Calculated properties

Calculations on a Pd2AuBi(110) slab in Fm-3m (4.6 Å film) with r²SCAN (remark: doubtful) yield a density of electronic states g(E) within roughly 0.2 eV on either side of the Fermi level of 0.668 states/eV per atom.

With GGA-PBEsol, we obtain for the (010) surface of BaCoO3 in Cmcm (9.6 Å film) a density of electronic states g(E) within roughly 0.2 eV on either side of the Fermi level of 0.463 states/eV per atom and a near-EF spin polarization of 47.27 %.